{"formula": "bare Pd(100) surface", "case": "periodic surface cell, 1.21 nm² in area", "xc": "rev-vdW-DF2//r2SCAN+rVV10", "remark": "its electronic state is in doubt; r2SCAN+rVV10's magnetism here may be an artefact", "surface work function [eV]": 5.39}
{"formula": "amorphous Ga-Zn oxide (Ga:Zn = 1:1)", "case": "Ga atom (with a share of the trapped electrons; neighbours O at 1.87, 1.92 and 2.12 Å; nearest metal Ga at 2.59 Å; 4.32 Å from the defect) at interstitial H (charge -1; as a hydroxyl; nearest metals Zn at 2.2 Å, Zn at 2.4 Å, Ga at 2.5 Å, Ga at 3.0 Å and Ga at 3.0 Å)", "xc": "HSE06 ΔSCF on r2SCAN geometries", "remark": "not checked against measurements; a learned potential made the glass; metals trap two of the electrons; includes a lasting rearrangement of the glass; without the cell's charged background, about 0.2 eV higher per unit of positive charge", "ΔBE(Ga 2p) relative to the Ga mean in the defect-free film [eV]": 0.05}
{"formula": "non-crystalline InGaZnO4", "case": "O atom (bonded to 2 In and 2 Zn; 3.71 Å from the defect) at an O vacancy with one H 2.7 Å away (charge -1; as H on metal; the missing O was bonded to 1 In and 2 Zn; the metals nearest to the vacant site are Zn at 1.2 Å, Zn at 1.8 Å, In at 2.3 Å, Ga at 2.9 Å and Ga at 2.9 Å)", "xc": "LAK on r2SCAN geometries", "remark": "such values missed their lab check; a learned potential made the glass; metals trap two of the electrons, and in HSE06 such forms are almost never as stable as charge +1", "NQCC C_Q for ¹⁷O [MHz]": -2.98}
{"formula": "amorphous In-Zn mixed oxide with a molar In-to-Zn ratio of 2:1", "case": "O atom (bonded to 2 In and 1 Zn; to 3 In and 1 Zn without the defect; 3.12 Å from the defect) at interstitial H (charge +1; as a hydroxyl; nearest metals In at 2.5 Å, In at 2.6 Å, Zn at 2.7 Å, In at 2.8 Å and Zn at 2.9 Å)", "xc": "DFT-r2SCAN", "remark": "not checked against measurements; a learned potential made the glass; without the cell's charged background, about 0.2 eV higher per unit of positive charge; with the core hole its sign may differ", "initial-state ΔBE(O 1s) vs. the O mean in the defect-free film [eV]": -0.23, "initial-state contribution to the O 1s binding energy shift, referenced to the same atom with no defect present [eV]": -0.04}
{"formula": "Hf0.5Zr0.5O2 on SiO2/Si(001)", "case": "Zr atom (bonded to 6 O at 2.03 to 2.28 Å and 1 H at 2.05 Å; bonded to the added H; 5.0 Å into the amorphous Hf0.5Zr0.5O2 from the SiO2/Hf0.5Zr0.5O2 interface nearest the channel's upper face) at interstitial H (charge -1; 4.7 Å into the amorphous Hf0.5Zr0.5O2 from the SiO2/Hf0.5Zr0.5O2 interface nearest the channel's lower face) in a stack", "xc": "r2SCAN ΔSCF on HSE06 geometries", "remark": "atoms' shifts narrowly missed their lab check; one small model of the interface; a final state kept from drawing electrons into an empty level", "Zr 3d CLS vs. mean BE inside defect-free a-Hf0.5Zr0.5O2 [eV]": -0.40}
{"formula": "zinc-blende indium phosphide", "case": "In-site Zr (Zr_In), ground-state structure at each charge state q", "xc": "DFT-HSE06", "change in charged-state formation energy at EF = VBM, q = +1, hydrostatic ΔV/V = -1.5% [meV]": 24, "change in charged-state formation energy at EF = VBM, q = +1, hydrostatic ΔV/V = +1.5% [meV]": -22, "change in defect formation energy at -2% biaxial strain in the (001) plane for charge state +1, with the Fermi level at the VBM [meV]": 90, "change in defect formation energy at +2% biaxial strain in the (001) plane for charge state +1, with the Fermi level at the VBM [meV]": 90, "change in defect formation energy at -1% strain under uniaxial stress along [110], charge state +1, Fermi level at the VBM [meV]": 56, "change in defect formation energy at +1% strain under uniaxial stress along [110], charge state +1, Fermi level at the VBM [meV]": 23}
{"formula": "w-aluminum nitride", "case": "complex of Al-site Li and Al-site Sc (Li_Al–Sc_Al), charge +1, spin 3/2, about Cs symmetry, nucleus: Al with 4 N at 1.87 to 1.89 Å, 5.1 Å from the atom with the most spin, mean of 2 alike", "xc": "DFT-HSE06", "remark": "the isotropic part lacks core polarization", "isotropic ²⁷Al HFCC [MHz]": -9.15, "²⁷Al anisotropic hyperfine constant b (A∥ = a + 2b) [MHz]": 0.34}
{"formula": "In-Ga-Zn oxide (amorphous, 5:1:6 metal atomic ratio)", "case": "In atom (neighbours O at 2.03, 2.16, 2.17, 2.18, 2.25 and 2.36 Å; nearest metal In at 3.15 Å; 5.31 Å from the defect) at an O vacancy with one H 4.0 Å away (charge 0; as H on metal; the missing O was bonded to 4 Zn; the metals nearest to the vacant site are Zn at 1.7 Å, Zn at 1.9 Å, Zn at 2.0 Å, In at 2.5 Å and Zn at 3.2 Å)", "xc": "HSE06 on r2SCAN geometries", "remark": "not checked against measurements; a learned potential made the glass; it may ionize in a larger cell; this method's Ga and In couplings were 30 to 70% too small in two measured radicals; the isotropic part lacks core polarization; this form is never the stable one in HSE06", "isotropic hyperfine interaction with the indium-115 nucleus [MHz]": 88.0, "smallest-magnitude principal value of the ¹¹⁵In hyperfine tensor [MHz]": 86.0, "principal value of A(¹¹⁵In) with the second-largest magnitude [MHz]": 86.0, "strongest principal hyperfine coupling to the indium-115 nucleus [MHz]": 93.0}
{"formula": "oxygen vacancy near the interface between Al2O3 and In-terminated InP(001)", "case": "4.6 Å into the amorphous Al2O3 from interface 1, the upper cation-terminated (001) face of InP against Al2O3, at a site bonded to 3 Al", "xc": "DFT-HSE06", "remark": "one site in one model; one charge is only metastable; a charge may be bound only by the small cell; a lower structure may be missing; this method missed its lab check", "defect level (+2/0) above EV of a-Al2O3 [eV]": 4.18, "EC − Et (+2/0, a-Al2O3) [eV]": 1.26}
{"formula": "RuF5* + Al* → RuF4* + AlF* over Ru(0001) at an Al precoverage of 13.8 per nm²", "case": "slab area 1.02 × 10⁻¹⁴ cm² per cell", "xc": "rev-vdW-DF2", "remark": "the barrier may be too high, as the path starts above the reactants' lowest state; further bonds break past the saddle", "TS Ru···F distance (bond cleavage) [Å]": 2.18, "F···Al distance in the TS geometry (bond making) [Å]": 2.77, "absolute value of the transition-state imaginary frequency, frozen slab [1/cm]": 54, "total net Bader charge of the adsorbed species in the TS geometry [e]": -2.79, "zero-point energy contribution to the forward activation barrier [eV]": -0.03}
{"formula": "amorphous In-Ga mixed oxide with a molar In-to-Ga ratio of 1:5", "case": "O atom (bonded to 3 Ga; 3.22 Å from the defect) at an O vacancy holding two H (charge 0; as two H on metals; the missing O was bonded to 3 Ga; nearest metals Ga at 1.9 Å, Ga at 2.0 Å, Ga at 2.1 Å, Ga at 3.7 Å and Ga at 3.9 Å)", "xc": "DFT-r2SCAN", "remark": "not checked against measurements; a learned potential made the glass; with the core hole its sign may differ", "initial-state ΔBE(O 1s) vs. the O mean in the defect-free film [eV]": 0.32, "initial-state contribution to the O 1s binding energy shift, referenced to the same atom with no defect present [eV]": -0.04}
{"formula": "amorphous In-Ga mixed oxide with a molar In-to-Ga ratio of 3:1", "case": "O atom (bonded to 3 In and 1 Ga; 2.58 Å from the defect) at an O vacancy with one H 2.3 Å away (charge -1; as H on metal; the missing O was bonded to 3 In; the metals nearest to the vacant site are In at 1.3 Å, In at 2.0 Å, In at 2.5 Å, In at 3.7 Å and In at 3.8 Å)", "xc": "LAK on r2SCAN geometries", "remark": "such values missed their lab check; a learned potential made the glass; the structure isn't a minimum in HSE06; it may ionize in a larger cell; metals trap two of the electrons, and in HSE06 such forms are almost never as stable as charge +1", "NQCC C_Q for ¹⁷O [MHz]": 2.52}
{"formula": "α-cristobalite SiO2(101) with a single-silanol density of 4.9 nm⁻²", "case": "band of the Zn-C stretch of CH2 bonded to C and Zn (mixed with the bend of OH bonded to Hf and Si; one mode per cell) at the reacting site after the step Hf-O-H* + ZnEt2 → Hf-O-ZnEt* + C2H6 (earlier: HfCl4 binds at O-H and loses Cl as HCl, then H2O replaces the grafted group's Cl with OH, releasing HCl (three times)), computational cell 1.6 nm² in area", "xc": "DFT-PBEsol", "remark": "such values missed their lab check in r2SCAN+rVV10; another conformer than in r2SCAN+rVV10; the product may have lower forms; less sure, as it couples to atoms that were held", "harmonic vibrational wavenumber ν̃ [1/cm]": 543}
{"formula": "zinc-blende GaP", "sg": "F-43m", "case": "vacancy of Ga, net spin 2 μB at charge -1 and 1 μB at charge -2", "xc": "HISS", "remark": "such values missed their lab check", "0 K emission peak width (FWHM) for capture of a CBM electron by the -1 charge state [eV]": 0.20}
{"formula": "interfacial Ni in the Rh(111)/two-layer graphene coincidence supercell", "case": "one solute per 0.81 nm² of interface, 13:16 surface-cell match, rotation angle 13.9°, graphene under -1.6% and -1.6% in-plane strain", "xc": "r2SCAN+rVV10", "remark": "the same calculation in r2SCAN missed its lab check; an idealized interface, with no sites tried inside the graphene; the host has moments that may be an artifact", "free-surface minus interface segregation energy per solute atom (Rice-Wang, negative = embrittling), with the solute on the Rh fracture surface [eV]": 0.01, "change in work of separation per unit area (solute on the Rh fracture surface) [J/m^2]": 0.00}
{"formula": "diffusion of the pair of substitutional Mg and a vacancy on Si sites along the (110) twin boundary in MnP-type NiSi", "xc": "RPBE", "remark": "not checked against measurements", "point-defect segregation energy from bulk NiSi (negative if exothermic) [eV]": -1.11}
{"formula": "GaN(0001) with OH on three of every four top Ga atoms and H2O on the fourth, with adsorbed SiF4", "case": "molecular adsorption, coverage 0.95 nm⁻²", "xc": "ωB97M-V//r2SCAN+rVV10", "remark": "not checked against measurements; the slab has an unscreened polarization field; the surface is metastable, as it has a lower form; a bond of the surface opens", "Ead (negative values indicate attraction to the surface) [eV]": -0.96}
{"formula": "gaseous CaH2", "case": "name: calcium dihydride", "xc": "G0W0@ωB97X-D3(BJ)//ωB97X-D3(BJ)", "IE of occupied level 1, numbered from the top with degenerate levels merged [eV]": 8.3}
{"formula": "Mo2C", "sg": "Pbcn", "case": "O trapped at a vacancy of C, O next to 6 Mo", "xc": "DFT-r2SCAN", "shortest oxygen-molybdenum distance [Å]": 2.14, "O–vacancy distance (vacancy on the nearest ideal C site) [Å]": 0.02}
{"formula": "phenol adsorbed on bare monoclinic ZrO2(-111)", "case": "molecular adsorption, coverage 0.75 nm⁻²", "xc": "r2SCAN+rVV10", "remark": "at best metastable, as a reacted form is lower in r2SCAN+rVV10", "distortion energy of the surface on adsorption [eV]": 0.36, "E(adsorbate in adsorbed geometry) − E(relaxed free adsorbate) [eV]": 0.09, "ΔE_int of the deformed adsorbate and slab [eV]": -2.09, "nonlocal dispersion component of E_ads [eV]": -0.53}
{"formula": "Be on Nb's site in amorphous NbN", "case": "mean over sites", "xc": "DFT-r2SCAN", "remark": "not checked against measurements; a learned potential made the glass; some hops differ from the host atom's; only 1 site gave a value; sites were chosen for an easy hop of the host's atom", "E_bind to an adjacent Nb vacancy (> 0 for attraction) [eV]": -0.58, "ΔEa vs Nb self-diffusion, vacancy hop (barrier difference − binding) [eV]": -1.30}
{"formula": "wurtzite ZnO", "sg": "P63mc", "case": "interstitial Fe, in the lowest form on its migration path", "xc": "DFT-HSE06", "remark": "a rival form or path lies close; not checked against measurements", "relaxation volume of the defect with charge +2, electron chemical potential at the VBM [Å^3]": 16.1, "trace of the relaxation volume tensor for q = +2, EF at the CBM [Å^3]": 21.3}
{"formula": "pristine Pt(111)", "case": "ordered monolayer of the carboxylic acid C12H22O2 (R-COOH → RCOO* + ½ H2, R = undec-10-enyl), 5 × 10¹⁴ molecules/cm², 1 per cell", "xc": "optB88-vdW on rev-vdW-DF2 geometries", "remark": "not checked against measurements; noisy by about 0.05 eV", "bare-surface work function Φ0 [eV]": 5.99}
{"formula": "amorphous Al2O3 with fluorine, reconstructed", "case": "one impact of a neutral 25 eV Ar atom, normal incidence, impact line 0.41 Å from an Al atom 1.6 Å below the top and 1.94 Å from an O atom 0.8 Å below the top, slab at 0 K", "xc": "r2SCAN molecular dynamics", "remark": "one trajectory, not a mean; a learned potential made the glass", "maximum recoil energy of any F target atom [eV]": 1.99}